Formula; Space group; Functional; Remark; Incompressibility [GPa]; lab value
Pb5C3Ge2; I-4m2; PBEsol; -; 63; -
W6RhNi; Pm-3; MACE-MPA-0 (machine-learned potential); -; 286; -
PdAuCuSn2; P3m1; PET-MAD-S 1.6 (machine-learned potential); -; 95; -
PbCdSSe; P3m1; PET-OMAD-S (machine-learned potential); -; 45; -
SrMgAgZn; R3m; PBEsol; -; 36; -
Ba3Mg3Pd3ZnCd2; Cm; MACE-MPA-0 (machine-learned potential); -; 31; -
hexagonal-diamond Ge; -; PBEsol; -; 68; Ge (phase not stated): bulk modulus 76.8 GPa (73 K, cubic, from single-crystal elastic constants)
InGa3As2SbP; Pm; SG4; -; 63; -
W4Se5Te3; P3m1; rVV10; -; 47; -
CsIrS2; R-3m; PBEsol; -; 78; -
KCdClBr2; P2_1/m; MACE-MPA-0 (machine-learned potential); doubtful: it relaxed to a cell whose proportions differ from the given one's by over 8%; 9; -
Cs2Sr2PBi; P4mm; SevenNet-l3i5 (machine-learned potential); -; 17; -
Rb2ZnO2; I4/mmm; SevenNet-0 (machine-learned potential); -; 21; -
NbPtSi; P4/nmm; HSE06; -; 234; -
Zn3Al3Sb2AsSe3; Cm; PBEsol; -; 59; -
PdCu2Sn2; P-6m2; PET-MAD-S 1.6 (machine-learned potential); -; 102; -